Calculated properties

Crystal  Space group  Case  measured  Theory  Remark  IP [eV]
PrH3  Pmmn  (011) surface  -  r²SCAN  4f levels left out  4.34
CsAu (100)  Fm-3m, No. 225  -  CsAu (Pm-3m): ionisation energy 4 eV (photoemission threshold)  r²SCAN  -  4.72
CuMgCdInSe4 (010)  Pc, No. 7  -  -  r2SCAN+rVV10  -  5.29
Sb2Se2S (0001)  P-3m1, No. 164  -  -  r2SCAN+rVV10  -  5.42
LiB3C3N2  Pnma  (001) surface  -  r²SCAN  -  2.97
CsAgMoS4 (100)  I-4, No. 82  -  -  r2SCAN+rVV10  -  5.83
Li2(OH)Cl (211)  Pnma, No. 62  -  -  r²SCAN  -  6.62
cubic PbZrO3  Pm-3m  (100) surface  -  r²SCAN  -  5.48
BaWSe4 (001)  Pnma, No. 62  -  -  r2SCAN+rVV10  -  5.65
SnGeSeS (100)  P21/m, No. 11  -  -  r2SCAN+rVV10  -  4.95
Ag3In(PO4)2 (111)  C2/m, No. 12  -  -  r²SCAN  -  6.07
Bi2RuO6  C2/c  (10-1) surface  -  r²SCAN  -  6.03
TlAgZn2O4  R-3m  (10-14) surface  -  r²SCAN  -  5.47
KTlHg2Te4 (001)  I-42m, No. 121  -  -  r2SCAN+rVV10  -  5.77
WO3 (100)  P-421c, No. 114  -  -  r2SCAN+rVV10  -  8.20
Sb2SiTe4  R-3m  (0001) surface  -  r2SCAN+rVV10  -  4.82